At the MACE-MPA-0 (machine-learned potential) level, Na5SbO5 (C2/m, No. 12) shows a formation energy of -1.66 eV atom⁻¹.
At the MACE-MPA-0 (machine-learned potential) level, EuRhAl4Ge2 (P4/mmm, No. 123) shows a volume of 18.9 Å³ per atom.
At the r2SCAN meta-GGA level, a neutral vacancy on the Pt sublattice (VPt) (next to 2 Au and 10 Pt) in Pt3Au (Pmmm, No. 47) (32-site supercell, μ_Pt at the Pt-rich limit) shows a defect formation energy of 0.72 eV.
At the DFT-LDA level, a (11-20)-oriented surface of Cr4InAlC2 (P-6m2, No. 187) (4.3 Å slab) shows an E_vac − E_F of 4.15 eV.
At the r2SCAN meta-GGA level, a neutral vacancy on the P sublattice (VP) in Al7P2As5 (Imm2, No. 44) (periodic cell with 28 atoms) shows a cell spin magnetic moment of 1 μ_B and a largest on-site spin moment of 0.104 μ_B.
According to HSE06 hybrid DFT, the (10-10) surface of Y2ZrZn3 (P-3m1) (12.6 Å film) (remark: doubtful: it includes the strain energy of another functional's geometry) has a surface formation energy of 1.35 J/m2.
According to DFT (PBEsol), a neutral interstitial C atom (C_i) in PtCu3Zn4 (Pmma, No. 51) (32-atom supercell, referenced to the pure elements) has a defect formation energy of 2.97 eV.
According to MACE-MPA-0 (machine-learned potential), Hg4Mg8TeS7Se4 (P3m1, No. 156) has a formation energy of -0.92 eV atom⁻¹.
According to r2SCAN meta-GGA, Au substituting for Fe in rhombohedral BiFeO3 (R3c) (1 in 8) has a calculated largest spacing between adjacent energy levels near the Fermi level of 1.232 eV and a calculated E_LUMO − E_HOMO of 1.232 eV.
According to AM05, a neutral Co-on-Hf antisite (CoHf) (6-fold site) in Hf3Co4Si4 (Immm, No. 71) (periodic cell with 33 atoms) has a DOS within ~0.4 eV of E_F of 0.703 states/eV per atom, a spin polarisation near the Fermi level of -3.35 %, a cell spin magnetic moment of 1.299 μ_B and a largest on-site spin moment of 0.891 μ_B.
At the r2SCAN meta-GGA level, a Hg substitutional on Al (HgAl) (next to 8 Cu and 4 Mn) in MnCu4ZnAl2 (P4/mmm, No. 123) (1 out of 8) (remark: doubtful: it relaxed to a cell whose proportions differ from the given one's by over 8%) shows a DOS within ~0.4 eV of E_F of 0.293 states/eV per atom, a spin polarisation near the Fermi level of -15.01 %, a cell spin magnetic moment of 16.24 μ_B and a largest on-site spin moment of 3.956 μ_B.
According to DFT (PBEsol), a neutral vacancy on the Hg sublattice (VHg) in Cu2HgO4 (I4_1/amd, No. 141) (periodic cell with 28 atoms) has a cell spin magnetic moment of 2 μ_B and a largest on-site spin moment of 0.273 μ_B.